| compound | space group | system | theory | density of states N(E) averaged over approximately E_F ± 0.4 eV [states/eV per atom] | strain energy per atom [meV per atom] | average in-plane normal stress (+ tensile, − compressive) [GPa] |
|---|---|---|---|---|---|---|
| orthorhombic hafnium zirconium titanium nitride (HfZr3Ti2N6) | Amm2, No. 38 | +1.5% biaxial strain in the (001) plane | r2SCAN | 0.370 | 8.893 | 8.661 |